First-principles data

Task: estimate the the study of a defect in HSE06 (with r2SCAN's lattice and size correction) result for a Zr-on-As substitution in SnAs2O5 (Pbcn, No. 60).
Answer: HSE06 zirconium donor ionization energy 0.64 eV, acceptor transition level of the defect above the valence band maximum (HSE06) 1.46 eV and HSE06 depth of the defect's deepest level from the nearer band edge 0.64 eV

Q: What does the study of a defect in HSE06 (in r2SCAN's lattice) give for a Zr-on-Sc substitution in LaScO3 (R3c, No. 161)?
A: The HSE06 zirconium donor ionization energy is 0.58 eV, the acceptor transition level of the defect above the valence band maximum (HSE06) is 5.40 eV and the HSE06 depth of the defect's deepest level from the nearer band edge is 0.58 eV.

Task: estimate the the study of a defect in HSE06 (with r2SCAN+rVV10's lattice and size correction) result for a Zr-on-Al substitution in Al3AsSe3 (Cmc21, No. 36).
Answer: HSE06 zirconium donor ionization energy 1.02 eV, acceptor transition level of the defect above the valence band maximum (HSE06) 2.44 eV and HSE06 depth of the defect's deepest level from the nearer band edge 1.02 eV